Calculated properties

Mg₂GaSbN₄ (Pm) was studied in HSE06, where its energy difference ΔE with respect to the Pmn21 ordered configuration equals 72.66 meV per atom.

CuAu-ordered AgInS₂ was studied in PBEsol, where its energy difference ΔE with respect to the Pmn21 ordered configuration equals -62.89 meV per atom.

MgHF (Cmmm) was studied in PET-MAD-S 1.6 (machine-learned potential), where its energy difference ΔE with respect to the Pmn21 ordered configuration equals -1.089 meV per atom.

Within r2SCAN, Li₃TaO₄ (P4̄2₁m) (remark: doubtful: it includes the strain energy of another functional's geometry) is found to have an energy difference ΔE with respect to the Pmn21 ordered configuration of 60.45 meV per atom.